Simulation summary

DFT-LDA predicts that Ti₂AlCu (P4/mmm, No. 123) (at the lattice parameters of Ti₂CoCu) has a N(E) within ~0.2 eV of EF of 0.919 states/eV per atom and a mean Fermi speed of 2.039 10⁵ m/s.
DFT (PBEsol) predicts that Zr3Nb3C4 (P-3m1) (at 5 GPa) has a N(E) within ~0.2 eV of EF of 0.457 states/eV per atom.
DFT (PBE) predicts that LaPdGa2 (Cmmm) has a N(E) within ~0.2 eV of EF of 0.628 states/eV per atom.
DFT (r2SCAN) gives Cd2NF (R-3m) a N(E) within ~0.2 eV of EF of 0.123 states/eV per atom.
revPBE gives TaRu (P4/mmm) a N(E) within ~0.2 eV of EF of 0.963 states/eV per atom and a mean Fermi speed of 5.082 10⁵ m/s.
DFT (PBE) predicts that NbTaO4 (Cmmm) (at 2 GPa) has a N(E) within ~0.2 eV of EF of 0.496 states/eV per atom.
rSCAN predicts that MnNi₂Si (Fm3̄m, No. 225) has a N(E) within ~0.2 eV of EF of 0.517 states/eV per atom, a mean Fermi speed of 5.105 10⁵ m/s, a spin polarization near the Fermi level of -24.70 % and a largest single-site spin moment (m_max) of 3.639 μ_B.
DFT (r2SCAN) predicts that InS (indium monosulfide) (Fm3̄m, No. 225) has a N(E) within ~0.2 eV of EF of 0.469 states/eV per atom, a mean Fermi speed of 7.960 10⁵ m/s and a ΔE (vs. Pnnm phase) of 168.1 meV per atom.